First-principles data

## Cs2SnBr4I2 in I4/mmm, (100) surface, 11.9 Å film
HSE06 results
electron affinity: 4.80 eV

## Ga6Te3SeS2 in Cm, No. 8, two-dimensional structure, 1L
HSE12s results
remark: doubtful
electron affinity: 3.30 eV